Within r²SCAN, La4CoSn2 (P21/m) is found to have a ⟨V_Bader⟩(La) of 27.5 Å3, a ⟨V_Bader⟩(Co) of 21.6 Å3 and a ⟨V_Bader⟩(Sn) of 43.4 Å3.

The 121Sb Mössbauer parameters of Rh2SbTe3 (Pm) was studied in r²SCAN, where its chemical isomer shift of antimony with respect to InSb equals -0.81 mm/s, its electric quadrupole interaction parameter eQV_zz for antimony equals -12.59 mm/s, its principal component of the electric field gradient at the antimony site equals 28.7 ×10²¹ V/m² and its Sb quadrupolar asymmetry parameter ηQ equals 0.15.

Within r²SCAN, CaLa6Co3 (P21/m) is found to have a cell volume per atom of 31 Å3/atom.

Within r²SCAN, La2RhZn3Ga4 (P-4m2) is found to have an absorptive part of the interband relative permittivity at 3 eV of 12 and an absorptive part of the interband relative permittivity at 5 eV of 8.6.

TlInCl4 (I41/amd) was studied in r2SCAN+rVV10, where its cell volume per atom equals 35 Å3/atom.

Within r²SCAN, La4Cu6MgS10 (P-1) is found to have a conduction-band density-of-states effective mass of 2.3 mₑ, a Nc at room temperature of 9e+19 per cm³, an energy separation to the next conduction band of 0.13 eV, an effective hole mass of 1.5 mₑ, an effective hole mass for density of states calculations of 1.5 mₑ and an effective density of states for holes at room temperature of 4.4e+19 per cm³.

Within r²SCAN, the 119Sn Mössbauer parameters of Ba2Pt4In3Sn (P-4m2) is found to have a Sn isomer shift relative to CaSnO3 or SnO2 of 1.84 mm/s, a Sn Mössbauer ΔEQ of 0.32 mm/s, a principal component of the electric field gradient at the tin site of -3.83 ×10²¹ V/m² and a Sn quadrupolar asymmetry parameter ηQ of 0.00.

Within r²SCAN, Y6N3SeS2 (C2/m) is found to have a luminous transmittance of a 10 nm thick film of 74 %, an energy width ΔE of the hyperbolic window of 0.33 eV and a mean interband ε″ (800–2500 nm) of 6.5.

Within r²SCAN, AgRhPuO6 (C2/c) is found to have a net spin moment of 0.1 μB per atom.

AcZn2AlSi (Imm2) was studied in r²SCAN, where its principal component of the electric field gradient at the actinium site equals 11.9 ×10²¹ V/m², its Ac quadrupolar asymmetry parameter ηQ equals 0.00, its principal component of the electric field gradient at the aluminum site equals -2.04 ×10²¹ V/m², its Al quadrupolar asymmetry parameter ηQ equals 0.86, its Al NQCC (absolute value) equals 7.24 MHz and its maximum aluminum nuclear quadrupole resonance (NQR) frequency equals 1.96 MHz.

DyHoGeCl2 (P3m1) was studied in HSE06 (remark: 4f levels left out), where its calculated energy gap equals 0.4 eV.

Within r²SCAN, Pu2CuSi2 (C2/m) is found to have a principal component of the electric field gradient at the copper site of -0.97 ×10²¹ V/m², a Cu quadrupolar asymmetry parameter ηQ of 0.47, a Cu NQCC (absolute value) of 5.18 MHz and a maximum copper nuclear quadrupole resonance (NQR) frequency of 2.69 MHz.

YPt3Si (I4mm) was studied in r²SCAN, where its worst-axis ρ0λ equals 17.2 ×10⁻¹⁶ Ω m².

Within r2SCAN shifted to the HSE06 gap + spin-orbit coupling, CsNaTeCl6 (P312) is found to have a direct absorption onset at α = 1 μm⁻¹ of 3.63 eV, a calculated absorption onset relative to the band gap of 0.07 eV, a direct absorption onset at α = 10 μm⁻¹ of 3.63 eV, an absorption coefficient at 589 nm from direct transitions of 0.00 per μm and a maximum theoretical PV efficiency for a 0.5-micrometer-thick absorber (direct absorption only) of 0.8 %.

Within r²SCAN, Ni2RuSe4 (P-1) is found to have a reflectivity (450 nm) of 45 %, a reflectivity (550 nm) of 48 %, a reflectivity (633 nm) of 52 % and a reflectivity (650 nm) of 52 %.

BaMgZn (P21/c) was studied in r²SCAN, where its cell volume per atom equals 31 Å3/atom.